Simulation summary

1. a-Ga2O3, O atom (neighbours Ga at 1.86 Å (which has 4 O), Ga at 1.89 Å (4 O), Ga at 1.93 Å (4 O); 1.45 Å from the defect) at an O vacancy (charge +1; the missing O was bonded to 3 Ga; nearest metals Ga at 1.7 Å, Ga at 1.8 Å, Ga at 2.1 Å, Ga at 3.1 Å and Ga at 3.1 Å): LAK on r²SCAN geometries (remark: a learned potential made the glass; this form is never the stable one in HSE06) integrated s spin density within the atom's PAW sphere 0.016 electrons, spin-up minus spin-down p occupancy of the atom's PAW sphere 0.069 electrons
2. ordered Hf0.5Zr0.5O2 (space group Pc), oxygen–zirconium divacancy, polar orthorhombic phase, Hf and Zr in alternate (001) planes, charge -1, spin 1/2, on the O site with 1 Hf and 2 Zr at a mean 2.11 Å, about C1 symmetry, nucleus: Hf with 7 O at 2.09 to 2.23 Å, 2.09 Å from the atom with the most spin: PBEsol on HSE06 geometries (remark: this charge is never the stable one; the isotropic part lacks core polarization) ¹⁷⁷Hf isotropic hyperfine parameter a_iso -14.0 MHz, dipolar ¹⁷⁷Hf hyperfine coupling constant T (A∥ = a_iso + 2T) -0.62 MHz
3. YNi12B6 (space group R-3m), r2SCAN lattice parameters and atomic positions: r2SCAN meta-GGA Sharvin conductance per unit area through the (0001) plane 0.584 ×10¹⁵ S/m², Sharvin conductance per unit area through the (10-10) plane 0.525 ×10¹⁵ S/m², Sharvin conductance per unit area through the (11-20) plane 0.516 ×10¹⁵ S/m², Sharvin conductance per unit area through the (10-11) plane 0.548 ×10¹⁵ S/m²
4. RhCl(CO)2* dissociation into RhCl(CO)* and CO* on B-precovered Rh(111) (23.8 B/nm²), 1.01 nm² surface supercell: optB88-vdW//rev-vdW-DF2 (remark: the same calculation in rev-vdW-DF2 missed its lab check on clean surfaces' barriers; the surface itself rearranges; an adsorbed state may be short-lived; it may split as it lands; the layer has a lower arrangement that the search missed; the barrier may be too high, as the path starts above the reactants' lowest state; the layer rearranges into a lower form than its reference) activation barrier relative to the adsorbed reactant 0.64 eV